Computed values

formula & space group & case & method & remark & result \\
\hline
Al$_4$P$_3$As & P3m1 & (11$\bar{2}$0)-oriented surface, 3.9 Å thick film & HSE & - & calculated lowest direct band-gap energy E$_{dir}$ 3.150 eV \\
La$_2$Au$_3$Ga$_5$ & P$\bar{4}$m2 & neutral La$_{\mathrm{Ga}}$ defect (site 1 of 4), 30-atom supercell & SCAN+rVV10 & - & density of electronic states g(E) within roughly 0.4 eV on either side of the Fermi level 0.424 states/eV per atom \\
MgHN & Ama2 & - & LAK & - & calculated lowest direct band-gap energy E$_{dir}$ 3.523 eV \\
Ca$_5$PdAu$_4$ & P4/mmm & (110)-oriented surface, 5.0 Å thick film & HSE & - & calculated band-gap energy 0.00 eV \\
HfSn3S6Se2 & Pm & - & r2SCAN+rVV10 & - & calculated energy of the lowest unoccupied state relative to the highest occupied state 0.115 eV \\
TiPdPb & F$\bar{4}$3m & neutral Ti$_{\mathrm{Pd}}$ defect, vs. pure elements, 24 atoms/cell & r²SCAN & - & E$_{form}$ 2.59 eV \\
CdNiF4 & Cmmm & - & r²SCAN & - & max. atomic spin moment m$_s$ 1.760 μ_B \\
CsRhSe$_2$ & R3m & (11$\bar{2}$0)-oriented surface, 3.9 Å thick film & GGA-PBEsol & - & surface formation energy 0.43 J/m² \\
InAl$_2$BAs$_4$ & R3m & neutral V$_{\mathrm{B}}$ defect, vs. pure elements, 32 atoms/cell & r2SCAN+rVV10 & - & E$_{form}$ -0.50 eV \\
CdGe$_2$O$_5$ & P$\bar{1}$ & (100)-oriented surface, 9.7 Å thick film & rVV10 & doubtful: it includes the strain energy of another functional's geometry & surface formation energy 1.40 J/m² \\
MoRhPt & I4mm & - & MACE-MPA-0 (machine-learned potential) & - & stiffness matrix element C44 139.1 GPa; Poisson's ratio (Hill) 0.297; polycrystalline P-wave velocity 5.410 km s⁻¹; polycrystalline shear wave velocity 2.904 km s⁻¹; θ$_D$^el 389.8 K \\
Zn$_7$S$_6$Se & Cm & neutral V$_{\mathrm{S}}$ defect (site 5 of 6), vs. pure elements, 28 atoms/cell & optB88-vdW & doubtful: it includes the strain energy of another functional's geometry & E$_{form}$ 3.60 eV \\
MgZrZn$_2$ & Fm$\bar{3}$m & (110)-oriented surface, 20.7 Å thick film & GGA-PBEsol & - & calculated band-gap energy 0.00 eV \\
BaPtAs2O8 & C2/m & neutral Ar interstitial, 36-atom cell & MS1 & - & calculated largest energy gap near the Fermi level 2.027 eV; calculated energy of the lowest unoccupied state relative to the highest occupied state 2.027 eV \\
trigonal BaSi$_2$ & P$\bar{3}$m1 & Sc$_{\mathrm{Ba}}$ defect, with 16.7% scandium & r²SCAN & - & unit cell dimension a 4.024 Å; c-axis length 5.186 Å; ⟨d⟩ from the doped site to its 6 NNs 3.057 Å; lattice volume change on a per-atom basis -4.979 % \\
TiSiC2 & Pmc21 & - & WC & doubtful: it includes the strain energy of another functional's geometry & formation energy -0.13 eV per atom \\
Ba$_2$LiAg$_3$InGe$_3$ & P$\bar{4}$m2 & - & r²SCAN & - & formation energy -0.35 eV per atom \\
La$_3$Co$_2$Ga$_3$ & C2/m & (010)-oriented surface, 6.5 Å thick film & r²SCAN & - & density of electronic states g(E) within roughly 0.2 eV on either side of the Fermi level 0.747 states/eV per atom \\
HfSi$_2$ & C2/c & In$_{\mathrm{Hf}}$ defect, substitution level 1/10 & r²SCAN & - & substitutional energy 5.00 eV \\
BeCdSn2As4 & I-4 & Bi substituting for Sn (site 2 of 2), 1 in 8 & HSE & doubtful: it includes the strain energy of another functional's geometry & substitutional energy 1.47 eV \\
Mg$_2$LaPt & Cmcm & (010)-oriented surface, 10.3 Å thick film & HSE & - & density of electronic states g(E) within roughly 0.2 eV on either side of the Fermi level 0.507 states/eV per atom \\
NbVP & P31m & neutral Nb vacancy, 27-atom cell & GGA-PBEsol & - & density of electronic states g(E) within roughly 0.4 eV on either side of the Fermi level 0.782 states/eV per atom \\
Ti$_2$Si$_5$C$_7$ & R3m & - & PBE0 & - & calculated largest energy gap near the Fermi level 2.574 eV; calculated energy of the lowest unoccupied state relative to the highest occupied state 2.574 eV \\
InAlPAs & Cm & (010)-oriented surface, 4.1 Å thick film & sX-LDA & - & calculated lowest direct band-gap energy E$_{dir}$ 2.454 eV \\